First-principles data

crystal; space group; theory; remark; In2GaAlO6–In2GaScO6 mixing energy (P1 endmembers as reference) [meV/atom]
AlGa2In4O12Sc; P1; LDA; doubtful: it includes the strain energy of another functional's geometry; -2.638